We ran DFT-r2SCAN on B2Ir3U (P6/mmm, hexagonal) and found that its ε″ (interband, 3 eV) is 18 and its ε″ (interband, 5 eV) is 8.5.
We ran DFT-r2SCAN on AlOs3Si2 (P4/mmm, tetragonal) and found that its ε″ (interband, 3 eV) is 10 and its ε″ (interband, 5 eV) is 9.8.
When Hf4N2SnZn (P-6m2, hexagonal) is calculated with DFT-r2SCAN, the ε″ (interband, 3 eV) is 14 and the ε″ (interband, 5 eV) is 5.9.
We ran DFT-r2SCAN on Sr2Au6ZnGe (C2/m) and found that its ε″ (interband, 3 eV) is 6.5 and its ε″ (interband, 5 eV) is 4.3.
When BaPd2Si (Pmmn, orthorhombic) is calculated with DFT-r2SCAN, the ε″ (interband, 3 eV) is 6.6 and the ε″ (interband, 5 eV) is 5.5.
When IrPdY2 (Fm-3m, cubic) is calculated with DFT-r2SCAN, the ε″ (interband, 0.5 eV) is 15, the ε″ (interband, 0.75 eV) is 30, the ε″ (interband, 1 eV) is 23, the ε″ (interband, 1.25 eV) is 22, the ε″ (interband, 1.5 eV) is 25 and the ε″ (interband, 2 eV) is 13.
When Be8Re3W (P3m1, trigonal) is calculated with DFT-r2SCAN, the ε″ (interband, 3 eV) is 20 and the ε″ (interband, 5 eV) is 13.
When BiCa2InSb (P21/m, monoclinic) is calculated with r2SCAN+rVV10, the ε″ (interband, 3 eV) is 12 and the ε″ (interband, 5 eV) is 7.4.
We ran DFT-r2SCAN on AlGeSc (Pnma, orthorhombic) and found that its ε″ (interband, 0.5 eV) is 69, its ε″ (interband, 0.75 eV) is 48, its ε″ (interband, 1 eV) is 42, its ε″ (interband, 1.25 eV) is 32, its ε″ (interband, 1.5 eV) is 28 and its ε″ (interband, 2 eV) is 20.
When GaRu2Zr (Fm-3m, cubic) is calculated with DFT-r2SCAN, the ε″ (interband, 0.5 eV) is 67, the ε″ (interband, 0.75 eV) is 13, the ε″ (interband, 1 eV) is 11, the ε″ (interband, 1.25 eV) is 9.2, the ε″ (interband, 1.5 eV) is 11 and the ε″ (interband, 2 eV) is 21.
When Ca3La3S8Y (R-3m, rhombohedral) is calculated with r2SCAN+rVV10, the ε″ (interband, 0.5 eV) is 1.0, the ε″ (interband, 0.75 eV) is 4.5, the ε″ (interband, 1 eV) is 1.3, the ε″ (interband, 1.25 eV) is 0.62, the ε″ (interband, 1.5 eV) is 0.49 and the ε″ (interband, 2 eV) is 1.2.
We ran DFT-r2SCAN on Mg2Zn3Zr (P4/mmm, tetragonal) and found that its ε″ (interband, 0.5 eV) is 78, its ε″ (interband, 0.75 eV) is 58, its ε″ (interband, 1 eV) is 69, its ε″ (interband, 1.25 eV) is 35, its ε″ (interband, 1.5 eV) is 27 and its ε″ (interband, 2 eV) is 22.
We ran DFT-r2SCAN on LaPd9Sn2 (P4/mmm, tetragonal) and found that its ε″ (interband, 0.5 eV) is 30, its ε″ (interband, 0.75 eV) is 31, its ε″ (interband, 1 eV) is 36, its ε″ (interband, 1.25 eV) is 51, its ε″ (interband, 1.5 eV) is 34 and its ε″ (interband, 2 eV) is 27.
We ran r2SCAN+rVV10 on Y2NiSb4 (P-4m2) and found that its ε″ (interband, 0.5 eV) is 98, its ε″ (interband, 0.75 eV) is 48, its ε″ (interband, 1 eV) is 27, its ε″ (interband, 1.25 eV) is 18, its ε″ (interband, 1.5 eV) is 15 and its ε″ (interband, 2 eV) is 8.5.
We ran DFT-r2SCAN on PdPt5Sc6 (Cmmm, orthorhombic) and found that its ε″ (interband, 0.5 eV) is 31, its ε″ (interband, 0.75 eV) is 10, its ε″ (interband, 1 eV) is 11, its ε″ (interband, 1.25 eV) is 10, its ε″ (interband, 1.5 eV) is 7.4 and its ε″ (interband, 2 eV) is 6.7.
When S2SnZr (P63/mmc, hexagonal) is calculated with DFT-r2SCAN, the ε″ (interband, 3 eV) is 7.8 and the ε″ (interband, 5 eV) is 9.3.
We ran DFT-r2SCAN on SrZn5 (P6/mmm) and found that its ε″ (interband, 0.5 eV) is 91, its ε″ (interband, 0.75 eV) is 22, its ε″ (interband, 1 eV) is 16, its ε″ (interband, 1.25 eV) is 16, its ε″ (interband, 1.5 eV) is 22 and its ε″ (interband, 2 eV) is 24.
We ran DFT-r2SCAN on Ba2GaMg2 (C2/c, monoclinic) and found that its ε″ (interband, 3 eV) is 9.2 and its ε″ (interband, 5 eV) is 2.7.
We ran DFT-r2SCAN on Al2LaNi2 (Fddd, orthorhombic) and found that its ε″ (interband, 3 eV) is 10 and its ε″ (interband, 5 eV) is 8.0.
When CuIn2Pt9 (P4/mmm, tetragonal) is calculated with DFT-r2SCAN, the ε″ (interband, 0.5 eV) is 78, the ε″ (interband, 0.75 eV) is 46, the ε″ (interband, 1 eV) is 39, the ε″ (interband, 1.25 eV) is 31, the ε″ (interband, 1.5 eV) is 29 and the ε″ (interband, 2 eV) is 28.
We ran DFT-r2SCAN on B6Nb4Ti (Cmmm, orthorhombic) and found that its ε″ (interband, 0.5 eV) is 66, its ε″ (interband, 0.75 eV) is 45, its ε″ (interband, 1 eV) is 38, its ε″ (interband, 1.25 eV) is 32, its ε″ (interband, 1.5 eV) is 26 and its ε″ (interband, 2 eV) is 19.
We ran DFT-r2SCAN on Au2PuZn3 (P6/mmm, hexagonal) and found that its ε″ (interband, 0.5 eV) is 80, its ε″ (interband, 0.75 eV) is 55, its ε″ (interband, 1 eV) is 41, its ε″ (interband, 1.25 eV) is 32, its ε″ (interband, 1.5 eV) is 22 and its ε″ (interband, 2 eV) is 15.
When YMnCuGe2 (I-4m2) is calculated with DFT-r2SCAN, the ε″ (interband, 0.5 eV) is 16, the ε″ (interband, 0.75 eV) is 26, the ε″ (interband, 1 eV) is 28, the ε″ (interband, 1.25 eV) is 25, the ε″ (interband, 1.5 eV) is 21 and the ε″ (interband, 2 eV) is 17.
We ran DFT-r2SCAN on AsCuPd5 (P4/mmm, tetragonal) and found that its ε″ (interband, 3 eV) is 12 and its ε″ (interband, 5 eV) is 4.8.